Computed values

anisotropic Eliashberg theory in PBEsol, with spin-orbit coupling predicts that LiLuTl2 intermetallic (P4/mmm, tetragonal) has a T_c (anisotropic Eliashberg + SOC) of 0.5 K.
anisotropic Eliashberg theory in PBEsol, with spin-orbit coupling gives Th2Pb (I4/mcm) a T_c (anisotropic Eliashberg + SOC) of 0.0 K.
anisotropic Eliashberg theory in PBEsol, with spin-orbit coupling predicts that ReTc3 intermetallic (Pm-3m, cubic) has a T_c (anisotropic Eliashberg + SOC) of 15.1 K.
anisotropic Eliashberg theory in PBEsol, with spin-orbit coupling predicts that LiIrGa2 (Fm-3m) has a T_c (anisotropic Eliashberg + SOC) of 3.9 K.